Calculated properties

Compound	System	Method	Remark	Result
gaseous RhH(CO)⁻	anion of: carbonylhydridorhodium	ωB97M-V//ωB97X-D3(BJ)	-	spin multiplicity of the lowest electronic state 2
the reaction MoBr* → Mo* + Br* on Si-terminated tetragonal MoSi2(112) precovered with 7.3 Si per nm²	1.24 nm² cell	rev-vdW-DF2	this method puts whole depositions too far uphill; the surface itself rearranges; the layer rearranges into a lower form than its reference; the search may have missed a lower arrangement of the layer	reaction energy with each species adsorbed separately 0.10 eV
clean Cu(111)	reaction HfCp2Cl2 → Hf(C5H5)Cl2* + C5H5* (HfCp2Cl2 = dichlorobis(cyclopentadienyl)hafnium), surface cell area 0.88 nm²	r2SCAN+rVV10	crowded by its periodic images; the saddle covers only part of the step	Bader charge of the reacting Hf atom at the transition state 2.04 e
gas-phase EI fragmentation Sn(O2CH)2 + e⁻ → [O2CH]⁺ (rearrangement ion) + Sn(O2CH) + 2e⁻	-	r2SCAN-D4//ωB97X-D3(BJ)	not checked against measurements	thermodynamic energy threshold E_thr at 0 K 11.81 eV
clean Ru(0001)	C atom (in C6H5CoO; bonded to O and Co, and to 3 Ru of the surface) of reacted CoCp(CO)2 (split into C6H5CoO (on Ru) and CO (on Ru)), surface coverage 0.99 nm⁻²	PBEsol ΔSCF on r2SCAN+rVV10 geometries	its lab check passed, but had no case like this; other products may be lower	carbon 1s electron binding energy below the Fermi level after calibration against a single experimental peak 285.42 eV
a-Al2O3 (7.2 OH/nm²)	reaction O-H* + Ti(NMe2)4 → O-Ti(NMe2)3* + HNMe2 (Ti(NMe2)4 = tetrakis(dimethylamido)titanium), surface cell area 1.11 nm²	r2SCAN+rVV10	one patch of a glass that a learned potential made; other bonds change too; the slab has a lower form	dTS(H–N) of the bond formed in the reaction 1.66 Å; dTS(Ti–O) of the bond formed in the reaction 2.34 Å; O–H separation at the saddle point for the bond that breaks 1.01 Å; Ti–N separation at the saddle point for the bond that breaks 1.98 Å; lower bound on the imaginary frequency of the transition state 208 cm⁻¹; ZPE correction to the transition-state energy, relative to the separated reactants 0.09 eV
a-SiO2 (4.1 OH/nm²)	Hf atom (in H2HfO2; bonded to 2 O, and to 3 O of the surface) of the adsorbed product of the step O-H* + O-Hf(OH)3* → (O)2Hf(OH)2* + H2O (earlier: HfCl4 binds at O-H and loses Cl as HCl, then H2O replaces the grafted group's Cl with OH, releasing HCl (three times)), surface coverage 0.69 nm⁻²	r2SCAN+rVV10	one small patch, and a learned potential made the glass; the surface is metastable, as it has a lower form; the product may have lower forms	shortest Hf–O bond length 1.90 Å; longest Hf–O bond 1.98 Å; smallest r(Hf–O) to a substrate atom 2.00 Å; longest Hf–O(surf) bond length 2.24 Å; height h above the top non-H atom of the adsorbate-free slab 0.5 Å
amorphous indium gallium oxide with an atomic In:Ga ratio of 1:1	Ga atom (with a share of the trapped electrons; neighbours O at 1.86, 1.87 and 1.94 Å; nearest metal In at 2.53 Å; 2.6 Å from the defect) at interstitial H (charge -1; as a hydroxyl; nearest metals Ga at 2.6 Å, In at 2.6 Å, In at 2.6 Å, In at 2.7 Å and In at 3.2 Å)	r2SCAN ΔSCF	not checked against measurements; a learned potential made the glass; it may ionize in a larger cell; metals trap two of the electrons, and in HSE06 such forms are almost never as stable as charge +1; without the cell's charged background, about 0.2 eV higher per unit of positive charge	core-electron binding energy shift ΔCEBE of Ga 2p from the Ga mean in the defect-free film -0.66 eV
a-In-Ga-O (In:Ga = 2:1) containing an H_i defect	-	DD-PBE0	a learned potential made the glass; not checked against measurements	sample-to-sample standard deviation of the transition level ε(+1/-1) between the lowest-energy sites of the respective charge states, with only the hydride counted at q = -1 0.13 eV
hydroxylated (-111) surface of monoclinic HfO2 with 2.3 terminal and 2.3 bridging OH groups per nm²	Cl atom (bonded to Mo, and to Hf of the surface; Cl-Mo 2.77 Å, Cl-surface Hf 2.56 Å) of intact adsorbed MoOCl4, surface coverage 0.76 nm⁻²	r2SCAN ΔSCF on r2SCAN+rVV10 geometries	its lab check passed, but had no case like this; partly dissociated, with a bond stretched by over 18%; a bond of the surface opens	Cl 2p3/2 core-electron binding energy (CEBE) from the adsorbate-free substrate's vacuum level on a scale anchored to one measured line 203.40 eV
splitting of surface-bound N2H4 into 2 surface-bound NH2 fragments on the (110) face of molybdenum already carrying 2.7 CH2CHCH2 per square nanometer	supercell area of 1.12 nm²	RPBE//rev-vdW-DF2	-	activation energy from the adsorbed reactant 0.16 eV; reverse reaction barrier with respect to separately adsorbed products 3.06 eV; transition-state energy relative to that on the clean surface, both referenced to the gas phase 0.62 eV
bromine-terminated Ge(111) surface	reaction H2(g) + Br* → H* + HBr(g) (exchange with a surface group; the two bonds swap partners) at a surface Ge atom, 1.25 nm² supercell	r2SCAN+rVV10	-	zero-point vibrational energy (ZPVE) correction to the barrier height, measured from the adsorbed state -0.08 eV; ZPE correction to the transition state energy, referenced to the separated reactants 0.05 eV; zero-point vibrational energy (ZPVE) correction to the reaction energy between separated reactants and separated products 0.06 eV